Simulation summary

CsHgF2 (P4/nmm, #129) by derived from DFT (r2SCAN) -> E_g (r2SCAN starting point of G0W0) 1.20 eV
K3Sr7V3O12(SO4)3F2 (P3), start: r²SCAN by derived from DFT (r2SCAN) -> E_g (r2SCAN starting point of G0W0) 4.62 eV